DFT results

Task: estimate the PBEsol result for ordered Ba$_{1.5}$Sr$_{0.5}$Ca$_{2}$Bi$_{2}$S [Amm2, orthorhombic].
Answer: energy of mixing from Sr2Ca2Bi2S and Ba2Ca2Bi2S in the I4/mmm structure 1.815 meV/atom